Simulation summary

- wurtzite GaN (P63mc), Ge on Ga's site next to interstitial F, charge 0, Cs symmetry, local vibrational mode: the 6th highest of 8 found about its light atoms, mainly a stretch of Ge-F, in a phonon gap: r²SCAN (remark: further local modes may be missing) proportion of the vibrational mode's kinetic energy localised on the fluorine of the defect 0.71, fractional contribution to the kinetic energy of the mode from one nitrogen atom located 2.28 Å from the defect fluorine 0.04, fractional contribution to the mode kinetic energy from a Ge neighbour 1.95 Å away from the F of the defect 0.04, fractional contribution to the kinetic energy of the mode from one nitrogen atom located 2.43 Å from the defect fluorine 0.03, fractional contribution to the kinetic energy of the mode from one nitrogen atom located 2.30 Å from the defect fluorine 0.02, fractional contribution to the kinetic energy of the mode from one nitrogen atom located 2.31 Å from the defect fluorine 0.02
- zinc-blende GaP (F-43m), Cd on Ga's site next to N on P's site, charge -1, C3v symmetry, local vibrational mode: the 2nd highest of 2: r²SCAN proportion of the vibrational mode's kinetic energy localised on the nitrogen of the defect 0.83, tilt of the defect N atom's oscillation direction away from ⟨111⟩ 0 deg
- zincite (ZnO), Na–S complex (Na_Zn–S_O), charge +3, C1 but nearly Cs symmetry, local vibrational mode: the 4th highest of 6 found about its light atoms, mostly of atoms other than the defect's S, in a phonon gap: r²SCAN (remark: further local modes may be missing) squared amplitude of the normalized mass-weighted eigenvector on an O atom close to the defect 0.48, fractional contribution to the mode's kinetic energy from the larger contributor of 2 oxygen atoms 1.63 Å from the defect's sulfur 0.17, fraction of the mode's kinetic energy on an O atom 1.63 Å from the defect's S (smaller fraction of 2 such atoms) 0.14
- bixbyite In2O3 (Ia-3), C on O's site next to F on O's site, charge +1, C1 symmetry, local vibrational mode: the 3rd highest of 3, mostly of atoms other than the defect's C and F, in a phonon gap: r²SCAN (remark: may lie within the host's longitudinal optical band) fractional contribution to the kinetic energy of the mode from one oxygen atom located 1.58 Å from the defect carbon 0.63, fractional contribution to the kinetic energy of the mode from one indium atom located 2.12 Å from the defect carbon 0.03
- 4H-SiC, C–vacancy complex (C_Si–Vac_Si), 4H polytype, charge -2, Cs symmetry, local vibrational mode: the 2nd highest of 4 found about its light atoms, mostly of atoms other than the defect's C, in a phonon gap: r²SCAN (remark: the ground state's spin is unsure; further local modes may be missing) modal kinetic energy fraction (one C at 1.67 Å from the defect C) 0.26, squared amplitude of the normalized mass-weighted eigenvector on a C atom close to the defect 0.24, modal kinetic energy fraction (one C at 1.69 Å from the defect C) 0.08, modal kinetic energy fraction (one C at 1.71 Å from the defect C) 0.04, proportion of the vibrational mode's kinetic energy localised on the carbon of the defect 0.03
- bixbyite Y2O3, N–N complex (N_O–N_O), charge +1, C2 symmetry, local vibrational mode: the only one, mainly a stretch of N-N: r²SCAN KE(N)/KE(mode) for one of the defect's two N atoms 0.50, fractional contribution to the mode's kinetic energy from the defect's other nitrogen atom 0.50, angle between ⟨110⟩ and the displacement of one of the two N atoms in the defect 8 deg
- ordered Hf0.5Zr0.5O2 (Pc, No. 7), Mg–N complex (Mg_Hf–N_O), polar orthorhombic phase, Hf and Zr in alternate (001) planes, charge +3, at a 3-fold site of O, C1 symmetry, local vibrational mode: the highest of 3: r²SCAN proportion of the vibrational mode's kinetic energy localised on the nitrogen of the defect 0.55, fractional contribution to the kinetic energy of the mode from one oxygen atom located 1.26 Å from the defect nitrogen 0.24, fractional contribution to the kinetic energy of the mode from one oxygen atom located 1.27 Å from the defect nitrogen 0.20
- diamond-cubic Ge, N–O complex (N_Ge–O_i), at the measured lattice, charge +1, Cs symmetry, local vibrational mode: the highest of 5, an asymmetric Ge-O-Ge stretch: r²SCAN proportion of the vibrational mode's kinetic energy localised on the oxygen of the defect 0.91, fractional contribution to the mode kinetic energy from a Ge neighbour 1.75 Å away from the O of the defect 0.06, fractional contribution to the mode kinetic energy from a Ge neighbour 1.81 Å away from the O of the defect 0.03, tilt of the defect O atom's oscillation direction away from ⟨111⟩ 1 deg
- hexagonal La2O3, Al–Si complex (Al_La–Si_La), charge -1, C1 symmetry, local vibrational mode: the 6th highest of 7, mainly a stretch of O-Al: r²SCAN (remark: the structure may be metastable in r2SCAN) proportion of the vibrational mode's kinetic energy localised on the aluminum of the defect 0.32, fractional contribution to the kinetic energy of the mode from one oxygen atom located 1.82 Å from the defect aluminum 0.29, fractional contribution to the kinetic energy of the mode from one oxygen atom located 1.80 Å from the defect aluminum 0.11, fractional contribution to the kinetic energy of the mode from one oxygen atom located 1.79 Å from the defect aluminum 0.05, squared amplitude of the normalized mass-weighted eigenvector on an O atom close to the defect 0.03, fractional contribution to the kinetic energy of the mode from one oxygen atom located 1.77 Å from the defect aluminum 0.03
- HfO2 (Pca21, No. 29), C replacing O (C_O), charge +2, at a 4-fold site of O, C1 symmetry, local vibrational mode: the 2nd highest of 2, an asymmetric O-C-Hf stretch: r²SCAN (remark: may lie within the host's longitudinal optical band) proportion of the vibrational mode's kinetic energy localised on the carbon of the defect 0.72, fractional contribution to the kinetic energy of the mode from one oxygen atom located 1.51 Å from the defect carbon 0.15
- c-BAs, C–C complex (C_As–C_As), charge 0, Cs symmetry, local vibrational mode: the 4th highest of 12 found about its light atoms: r²SCAN (remark: the structure may be metastable in r2SCAN; further local modes may be missing; may lie within the host's longitudinal optical band) modal KE fraction on the defect C with the smaller d_min(C–B) 0.55, squared amplitude of the normalised mass-weighted eigenvector on a B atom 1.73 Å from the defect C, larger of 2 such values 0.12, lesser of the fractional contributions to the mode kinetic energy from the 2 B neighbours 1.73 Å away from the C of the defect 0.11, fractional contribution to the mode kinetic energy from a B neighbour 1.59 Å away from the C of the defect 0.10, fractional contribution to the mode kinetic energy from a B neighbour 1.81 Å away from the C of the defect 0.04, angle between the vibrational displacement and a ⟨110⟩ axis for the defect C whose nearest B is closer 0 deg
- zinc-blende CdTe, P replacing Te (P_Te), charge -1, Td symmetry, local vibrational mode: the only one, 3-fold degenerate: r²SCAN proportion of the vibrational mode's kinetic energy localised on the phosphorus of the defect 0.88, maximum kinetic energy distribution (KED) fraction among the 4 cadmium atoms 2.51 Å from the defect's phosphorus 0.03, fraction of the mode's kinetic energy on a Cd atom 2.51 Å from the defect's P atom (2nd largest fraction among 4 such atoms) 0.03, 3rd highest kinetic energy distribution (KED) fraction among the 4 cadmium atoms 2.51 Å from the defect's phosphorus 0.03, fraction of the mode's kinetic energy on a Cd atom 2.51 Å from the defect's P atom (4th largest fraction among 4 such atoms) 0.03
- cubic GaAs, Zn–H complex (Zn_Ga–H_i), charge 0, C3v symmetry, local vibrational mode: the 2nd highest of 2, a bend or wag of H across its bonds to As and Zn, 2-fold degenerate: r²SCAN proportion of the vibrational mode's kinetic energy localised on the hydrogen of the defect 0.86, fractional contribution to the kinetic energy of the mode from one arsenic atom located 1.52 Å from the defect hydrogen 0.05
- zinc-blende AlAs, Be–O complex (Be_Al–O_As), charge 0, C3v symmetry, local vibrational mode: the highest of 7, 2-fold degenerate: r²SCAN proportion of the vibrational mode's kinetic energy localised on the beryllium of the defect 0.92, highest single-atom kinetic energy fraction of the mode among 3 As neighbors at 2.22 Å from the defect Be atom 0.02, mode kinetic energy fraction on As at 2.22 Å from the defect Be atom (2nd highest value among 3 such neighbors) 0.02, mode kinetic energy fraction on As at 2.22 Å from the defect Be atom (3rd highest value among 3 such neighbors) 0.02
- 2H-WSe2, N–vacancy complex (N_Se–Vac_Se), 2H polytype, at the measured lattice, charge -1, C1 symmetry, local vibrational mode: the highest of 4: r²SCAN (remark: the ground state's spin is unsure) proportion of the vibrational mode's kinetic energy localised on the nitrogen of the defect 0.97, fractional contribution to the mode kinetic energy from a W neighbour 2.01 Å away from the N of the defect 0.02, angle between the c axis and the displacement of the defect N atom 74 deg
- 2H-WS2 (P63/mmc, No. 194), C replacing S (C_S), 2H polytype, at the measured lattice, charge -1, C3v symmetry, local vibrational mode: the 2nd highest of 2: r²SCAN proportion of the vibrational mode's kinetic energy localised on the carbon of the defect 0.93, angle between the c axis and the displacement of the defect C atom 2 deg
- rhombohedral LaAlO3 (R-3c), Mg on Al's site next to N on O's site, charge +2, C1 symmetry, local vibrational mode: the 2nd highest of 2 found about its light atoms: r²SCAN squared amplitude of the normalized mass-weighted eigenvector on an O atom close to the defect 0.47, fractional contribution to the kinetic energy of the mode from one aluminum atom located 1.84 Å from the defect nitrogen 0.19, proportion of the vibrational mode's kinetic energy localised on the nitrogen of the defect 0.12, fractional contribution to the kinetic energy of the mode from one oxygen atom located 1.47 Å from the defect nitrogen 0.07, fractional contribution to the kinetic energy of the mode from one oxygen atom located 1.50 Å from the defect nitrogen 0.04
- ZB InP, Be–N complex (Be_In–N_P), charge +2, Cs symmetry, local vibrational mode: the 8th highest of 9 found about its light atoms, in a phonon gap: r²SCAN lesser of the fractional contributions to the mode kinetic energy from the 2 P neighbours 2.16 Å away from the Be of the defect 0.05
- molybdenite (MoS2) (P63/mmc, No. 194), C–Ti complex (C_S–Ti_Mo), 2H polytype, at the measured lattice, charge 0, Cs symmetry, local vibrational mode: the 2nd highest of 3: r²SCAN proportion of the vibrational mode's kinetic energy localised on the carbon of the defect 0.80, fractional contribution to the mode kinetic energy from a Ti neighbour 2.06 Å away from the C of the defect 0.07, fractional contribution to the mode kinetic energy from a Mo neighbour 2.00 Å away from the C of the defect 0.05, fractional contribution to the kinetic energy of the mode from one sulfur atom located 2.01 Å from the defect carbon 0.04, angle between the c axis and the displacement of the defect C atom 74 deg
- rutile GeO2 (P42/mnm, No. 136), vacancy–H complex (Vac_Ge–H_i), charge -3, Cs symmetry, local vibrational mode: the 2nd highest of 2, a bend or wag of H across its bond to O: r²SCAN proportion of the vibrational mode's kinetic energy localised on the hydrogen of the defect 0.87, fractional contribution to the kinetic energy of the mode from one oxygen atom located 0.99 Å from the defect hydrogen 0.11, angle between the c axis and the displacement of the defect H atom 64 deg
- zircon (ZrSiO4), vacancy–H complex (Vac_Si–H_i), charge -3, C1 but nearly Cs symmetry, local vibrational mode: the only one, mainly a stretch of O-H: r²SCAN proportion of the vibrational mode's kinetic energy localised on the hydrogen of the defect 0.94, fractional contribution to the kinetic energy of the mode from one oxygen atom located 0.98 Å from the defect hydrogen 0.06, angle between the c axis and the displacement of the defect H atom 31 deg
- β-Ga2O3 (C2/m), interstitial O next to interstitial O, charge 0, at a 3-fold site of O, C1 but nearly Cs symmetry, local vibrational mode: the highest of 2, mainly a stretch of O-O: r²SCAN fractional contribution to the kinetic energy of the mode from one oxygen atom located 1.47 Å from the defect oxygen 0.53, KE(O)/KE(mode) for one of the defect's two O atoms 0.42
- wurtzite AlN, N–N complex (N_i–N_i), charge -2, Cs symmetry, local vibrational mode: the highest of 2: r²SCAN fraction of the mode's kinetic energy on the defect N whose nearest-N distance is the shorter 0.62, fractional contribution to the kinetic energy of the mode from one nitrogen atom located 1.52 Å from the defect nitrogen 0.24, fractional contribution to the kinetic energy of the mode from one aluminum atom located 1.77 Å from the defect nitrogen 0.10, c-axis angle of the motion of the defect N with the shorter nearest N–N separation 81 deg
- zinc-blende SiGe (F-43m), Sn on Ge's site next to interstitial F, an ordered alloy, charge -1, C3v symmetry, local vibrational mode: the highest of 3, mainly a stretch of Si-F: r²SCAN (remark: may depend on the cell's size and k-points) fractional contribution to the mode kinetic energy from a Si neighbour 1.80 Å away from the F of the defect 0.29, proportion of the vibrational mode's kinetic energy localised on the fluorine of the defect 0.24, mode kinetic energy fraction on the top contributor of 3 nearby Si atoms 0.12, normalized kinetic energy distribution (KED) weight of the Si atom contributing 2nd most to the mode out of 3 nearby 0.11, mode kinetic energy fraction on the 3rd-largest contributor of 3 nearby Si atoms 0.11, tilt of the defect F atom's oscillation direction away from ⟨111⟩ 0 deg